First-principles data

Task: estimate the r²SCAN+rVV10 result for the etch step (*O)2Si(OH)2 + H2O(g) + H2O(g) → (*O)Si(OH)3 + *OH + H2O(g) (H2O breaking the Si-O back bond, with a second H2O as the proton's relay) on a-SiO2, surface OH number density = 4.1 per nm² (at a site where one Si atom starts bonded to O at 1.60, O at 1.63, O at 1.64, O at 1.64 Å, 1.45 nm² cell) (remark: this method missed its lab check on barriers; a higher saddle may lie on the way; one patch of a glass that a learned potential made; one site of one small amorphous model; the surface is metastable, as it has a lower form).
Answer: ΔE‡ relative to the adsorbed state 1.09 eV and energy of the TS referenced to the separated reactants -0.23 eV

Task: estimate the r²SCAN+rVV10 result for wurtzite AlN containing 16.7 at.% chromium relative to total cations (stress-free, one quasi-random Al40Cr8N48 cell) (remark: the gap is narrow, which makes responses unsure).
Answer: longitudinal wave velocity along the c axis at constant electric displacement 9.34 km s⁻¹

Task: estimate the LC-ωPBE-D3(BJ)/SMD//B3LYP-D4 result for the breaking of the Ge-O bond in a cluster model of GeO2, Ge(OH)2F-OGe(OH)3, by aqueous H2O2 along a pathway that preserves the latter's O-O bond (3 further explicit waters, etchant at 1 mol/L, associative path) (remark: this method missed its lab check).
Answer: relative Gibbs energy of the post-reaction complex (25 °C, separated reactants as zero) 33.0 kJ/mol

Q: What does HSE06 on r²SCAN geometries give for a Zn atom (bonded to 4 O at 1.89 to 2.10 Å) (the higher in coupling of 2 such) in amorphous gallium-zinc oxide (1:5 Ga:Zn) (defect-free, quenched sample 2) (remark: such values missed their lab check; a learned potential made the glass)?
A: The ⁶⁷Zn quadrupole coupling C_Q (eQV_zz/h) is 27.0 MHz.

Q: What does optB88-vdW//rev-vdW-DF2 give for the reaction Al(CH3CH(CH2)CH3)2(Cp)* → Al(CH3CH(CH2)CH3)2* + (Cp)* on Al/Ir-terminated IrAl(110) (remark: the same calculation in rev-vdW-DF2 missed its lab check)?
A: The reaction barrier measured from the adsorbed reactant is 0.20 eV and the E_a,app (from the gas-phase reactant) is -2.79 eV.

Task: estimate the r2SCAN result for an O atom (neighbours Ga at 1.88 Å (which has 4 O), In at 2.13 Å (6 O), In at 2.15 Å (5 O); 2.44 Å from the defect) at an O vacancy holding one H (charge +1; as H on metal; the missing O was bonded to 3 In and 1 Zn; nearest metals In at 2.1 Å, In at 2.1 Å, In at 2.5 Å, Zn at 2.7 Å and Ga at 3.1 Å) in melt-quenched amorphous InGaZnO4 (quench rate 3 K/ps) (remark: such values missed their lab check; a learned potential made the glass).
Answer: C_Q(¹⁷O) 5.31 MHz and quadrupolar asymmetry parameter η_Q 0.60

Task: estimate the r²SCAN-D4//ωB97X-D3(BJ) result for the gas-phase dissociative electron attachment e⁻ + SiBrI → SiBr⁻ + I (remark: not checked against measurements).
Answer: reaction threshold energy from thermochemistry at 0 K 1.45 eV

Q: What does rev-vdW-DF2 give for the reaction CH3CH2C* → CH3CHC* + H* on Si-terminated TiSi(210) (axes b < c < a) (remark: this method missed its lab check)?
A: The reaction barrier measured from the adsorbed reactant is 0.56 eV.

Q: What does r²SCAN+rVV10 give for a free-standing (10-10) film of 6 cation layers cut from wurtzite (P63mc) ZnO (2×1 cell, with 1 × (O replaced by 2 F) on each face per 34 Å² cell) (remark: not checked against measurements; the k-mesh can miss a band edge)?
A: The bulk-referenced electron affinity (average of the two surfaces) is 5.88 eV.

Q: What does RPBE//r²SCAN+rVV10 give for the etch reaction ScF3(s) + 2 Hacac(g) → ScF(acac)2(g) + 2 HF(g) of bulk ScF3 [Pm-3m] (remark: only r2SCAN+rVV10 has a lab check's verdict)?
A: The energy of the overall reaction per atom removed is 1.82 eV.

Task: estimate the r²SCAN with semicore states result for an O atom (bonded to 3 In at 2.08 to 2.13 Å) in amorphous indium-zinc oxide (5:1 In:Zn) (defect-free, quenched sample 2) (remark: such values missed their lab check; a learned potential made the glass).
Answer: C_Q(¹⁷O) 4.22 MHz

Task: estimate the rev-vdW-DF2 result for Al(CH3)3 on Al/Ni-terminated NiAl(110) with 4.3 preadsorbed CO per nm² (0.94 nm² cell).
Answer: nearest-neighbour Al_ads–Ni_surf distance 2.49 angstrom, minimum Al-Al bond length between adsorbate and surface 2.77 angstrom, nearest-neighbour C_ads–Al_surf distance 2.19 angstrom and max. Al-C bond length (adsorbate) 2.24 angstrom

Task: estimate the RPBE//rev-vdW-DF2 result for the reaction Ni(CH2CHCH2)(Cp)* + O* → Ni(CH2CHCH)(Cp)* + OH* on Ni(111) (remark: this method puts whole depositions too far uphill).
Answer: reaction energy with each species adsorbed separately -1.02 eV

Task: estimate the r²SCAN with semicore states result for a Zn atom (bonded to 5 O at 2.03 to 2.12 Å) in amorphous In-Zn oxide (In:Zn = 1:5) (defect-free, quenched sample 1) (remark: such values missed their lab check; a learned potential made the glass).
Answer: ⁶⁷Zn quadrupole coupling C_Q (eQV_zz/h) 10.7 MHz

Task: estimate the CCSD(T)//ωB97X-D3(BJ) result for electron-impact cracking of CuFCl gas to CuF⁺ + Cl + 2e⁻ (remark: not checked against measurements).
Answer: reaction threshold energy from thermochemistry at 0 K 13.38 eV

Task: estimate the scalar-relativistic Hartree-Fock result for an isolated pair of neutral Ti and La atoms (lowest electronic state found, spin-unrestricted) (remark: unlike r2SCAN's).
Answer: number of excess majority-spin electrons at a distance of 0.45 Å 1, number of excess majority-spin electrons at a distance of 1.3 Å 5, number of excess majority-spin electrons at a distance of 1.4 Å 5, number of excess majority-spin electrons at a distance of 1.5 Å 5, number of excess majority-spin electrons at a distance of 1.6 Å 5 and number of excess majority-spin electrons at a distance of 2 Å 7

Task: estimate the non-spin-polarized r²SCAN+rVV10//rev-vdW-DF2 result for AlH2(N(CH3)3)* decomposition to AlH2* and N(CH3)3* over Cu(111) (remark: the same calculation in rev-vdW-DF2 missed its lab check; these minima needn't be the lowest).
Answer: E_a (forward, from the last local minimum before the TS) 0.833 eV and transition-state energy relative to the local minimum just after it on the reaction path 0.198 eV

Task: estimate the G₀W₀@r²SCAN + r²SCAN relaxation energies result for the point defect C_{i} in Si (remark: a charge may not be stable; a lower state may be missing; not converged with the cell's size; not checked against measurements).
Answer: (0/-1) level relative to the valence band maximum 1.13 eV
Experiment gives Si (Fd-3m) a defect level above the valence band of 1 eV (for C, acceptor (0/-), interstitial).

Task: estimate the r²SCAN+rVV10 result for the reaction O-H* + HfCl4 → O-HfCl3* + HCl (first ligand exchange) on hydroxylated monoclinic ZrO2(-111), with 2.3 terminal OH, 2.3 bridging OH and 2.3 H2O per nm² (1.33 nm² cell) (remark: this method missed its lab check on barriers; a higher saddle may lie on the way; a lower path may exist; other bonds change too).
Answer: transition-state energy above the adsorbed reactants 1.59 eV

Q: What does rev-vdW-DF2 give for Si3H8* dissociation to SiH3SiH2SiH2* and H* on Mo/Si-terminated t-MoSi2(110) (remark: this method missed its lab check; an adsorbate has partly split; it probably has a faster way to split)?
A: The reaction barrier measured from the adsorbed reactant is 0.91 eV.

Q: What does ωB97M-V//PBE0-D3(BJ) give for the gas-phase reaction Ge(OMe)4 + NH3 → Ge(NH2)(OMe)3 + MeOH (remark: not checked against measurements; the barrier from the reactants' complex may be much higher)?
A: The one-step barrier height in enthalpy at 298 K with respect to the free reactants is 67.9 kJ/mol, the Gibbs free energy of activation at 298 K and 1 bar (one step, relative to separated reactants) is 116 kJ/mol, the Gibbs free energy of activation at 500 K and 1 bar (one step, relative to separated reactants) is 148 kJ/mol and the Gibbs free energy of activation at 700 K and 1 bar (one step, relative to separated reactants) is 178 kJ/mol.

Task: estimate the r²SCAN-D4//ωB97X-D3(BJ) result for gaseous RuEt⁻ (triplet, anion of: ethylruthenium) (remark: the singlet is spin-contaminated, so the true gap is probably about twice this).
Answer: S–T gap E_singlet − E_triplet (without ZPVE) 0.54 eV

Task: estimate the HSE06 on r²SCAN geometries result for an O atom (bonded to 3 In at 2.07 to 2.12 Å) in amorphous In-Ga-Zn oxide (In:Ga:Zn = 5:1:3) (defect-free, quenched sample 4) (remark: such values missed their lab check; a learned potential made the glass).
Answer: C_Q(¹⁷O) 3.96 MHz

Task: estimate the HSE06 result for the point defect Ir_{Al} in ordered In0.125Al0.875N [Cm] (an ordered alloy, on the 4b site with 4 N neighbours at a mean 1.90 Å).
Answer: shortest Ir–N bond length, q = -1 2.11 angstrom, magnitude of the Ir displacement from its lattice site for defect charge -1 0.16 angstrom, shortest Ir–N bond length, q = -2 1.96 angstrom and magnitude of the Ir displacement from its lattice site for defect charge -2 0.62 angstrom

Task: estimate the PBEsol result for Cl on O's site in a stack of amorphous HfO2 between Pt(111) electrodes (2.1 Å from the electrode's outer plane at interface 1, at a site bonded to 2 Hf + 1 Pt, 9.9×10¹³ per cm²) (remark: one site in one model; includes another atom's leaving its site; includes a wider rearrangement of the stack; not checked against measurements).
Answer: defect formation energy at the electrode Fermi level, referenced to Cl2 and O2 molecules 1.99 eV

Q: What does B2GP-PLYP-D3(BJ)//ωB97X-D3(BJ) give for C6F5⁻ formation through loss of neutral CF3 in DEA to gaseous C7F8 (parent molecule: octafluorotoluene) (remark: not checked against measurements)?
A: The reaction threshold energy from thermochemistry at 0 K is 1.37 eV.

Task: estimate the HSE06-D3(BJ)//r²SCAN+rVV10 result for tetrakis(dimethylamido)molybdenum adsorbed on a full inhibitor layer of bis(dimethylamino)dimethylsilane (bound by SiMe2(NMe2)2 + H* → SiC4H12N* + C2H7N; 1.8 per nm²), less one molecule per cell, on non-crystalline Al2O3 with 7.2 surface OH groups per square nanometer (1.11 nm² cell) (remark: not checked against measurements; includes a rearrangement of the surface; its electronic state is in doubt; one patch of a glass that a learned potential made; the slab has a lower form).
Answer: adsorption energy for molecular (undissociated) adsorption, negative if favourable -1.40 eV

Q: What does r²SCAN+rVV10 give for the reaction HF(g) → F(surface) + 1/2 H2(g) on clean Mo(110) surface after uptake of 7.2 F atoms/nm² (0.84 nm² cell) (remark: this method missed its lab check)?
A: The ΔE_r averaged over coverage from 0 to this value is -1.57 eV.

Task: estimate the scalar-relativistic CCSD(T) result for the He + Xe system (two neutral atoms in free space) (lowest electronic state found, relative to the separate atoms) (remark: the same calculation in r2SCAN missed its lab check on noble gases' repulsion below 80 eV).
Answer: interaction energy at a separation of 1 Å 33.05 eV, interaction energy at a separation of 1.1 Å 24.08 eV, interaction energy at a separation of 1.2 Å 17.93 eV, interaction energy at a separation of 1.3 Å 13.47 eV, interaction energy at a separation of 1.4 Å 10.13 eV and interaction energy at a separation of 1.5 Å 7.597 eV

Task: estimate the LDA result for a rutile TiO2 supercell (8 formula units) with 1 Si substituting for Ti ((001) film at 0% biaxial strain, space group C2/m, the ideal rutile cell's axes a ≤ b, single domain at 0 K and fixed strain) (remark: the same calculation in r2SCAN+rVV10 missed its lab check; undoped rutile TiO2 comes out much too soft).
Answer: orientationally averaged static dielectric constant 94.6, through-thickness static relative permittivity 123, static ε_r (E ∥ a) 80.6, static dielectric tensor component ε_bb 80.6 and total (ionic + electronic) dielectric constant in the c direction 123

Task: estimate the LAK result for Lu3Cu4Si4 [Immm] (r2SCAN structure, axes a < b < c).
Answer: ballistic conductance per unit area across the (111) plane 0.313 ×10¹⁵ S/m²

Q: What does r²SCAN+rVV10 give for tetrakis(dimethylamido)zirconium adsorbed on a full inhibitor layer of bis(dimethylamino)dimethylsilane (bound by SiMe2(NMe2)2 → SiC4H12N* + C2H6N*; 1.1 per nm²), less one molecule per cell, on clean (100)-oriented TiN surface (1.78 nm² cell) (remark: its electronic state is in doubt)?
A: The shortest nitrogen–titanium distance, from the molecule to the surface is 2.28 angstrom, the shortest zirconium–nitrogen distance, from the molecule to the surface is 2.33 angstrom, the z-position of the precursor Zr relative to the top heavy atom of the undisturbed layer is -0.5 angstrom and the q_Bader of the adsorbed molecule is -0.28 e.